First-principles data

## 4H-silicon carbide, F–vacancy defect pair (F$_{C}$–Vac$_{C}$), 4H polytype, charge +2, spin 1/2, on the quasi-cubic site of C and the quasi-cubic site of C, about C1 symmetry, nucleus: C with 4 Si at 1.87 to 2.04 Å, 3.4 Å from the atom with the most spin, mean of 2 alike
r²SCAN on HSE06 geometries results
remark: in a test radical the isotropic part was over 25% off the all-electron value
¹³C Fermi contact term a: 39.5 MHz
dipolar part of the ¹³C hyperfine interaction, (A∥ − A$_{iso}$)/2: 4.29 MHz

## pristine Ge(100) with tilted dimers in a p(2×2) arrangement, reaction Ge2H6 → GeH3* + GeH3*, 1.28 nm² surface unit cell, gas-phase pressure of 10 Pa
transition-state theory on optB88-vdW//r²SCAN+rVV10 results
remark: r2SCAN+rVV10 missed its lab check on sticking probabilities; a lower path may exist; with estimated vibrations
decadic logarithm of the rate coefficient in s⁻¹ for reaction out of the adsorbed state at 250 °C: 5.3

## polar orthorhombic (Pca21) ZrO2 with La on 3.12% of the cation sites, Ga on 3.12% of the cation sites and compensating vacancies on 1.56% of the O sites, stress-free, one quasi-random Zr30LaGaO63 cell
r²SCAN+rVV10 results
remark: not checked against measurements
K$_{VRH}$: 188 GPa
G$_{VRH}$: 100 GPa

## boron nitride in F$\bar{4}$3m, N vacancy defect (Vac$_{N}$), most stable geometry for each charge state
hybrid DFT (HSE06) results
remark: not checked against measurements
relaxation volume at charge -1, Fermi level at the top of the valence band: -1.1 Å^3
relaxation volume for q = -1, E$_{F}$ at the CBM: -1.6 Å^3
minimum dE_f/dε over defect orientations for biaxial tensile strain in the (001) plane, q = -1, E$_{F}$ at the VBM: -112 meV/%
(dE_f/dε_∥)_max over orientations, (001) biaxial strain, tension positive, q = -1, E$_{F}$ = E$_{VBM}$: 357 meV/%
strain derivative of the defect formation energy for uniaxial stress along [110] (tensile strain positive), charge state -1, E$_{F}$ at the VBM, minimum over defect orientations: -57 meV/%
formation energy change per unit tensile strain under [110] uniaxial stress, highest value over orientations, q = -1, E$_{F}$ at the valence band maximum: 180 meV/%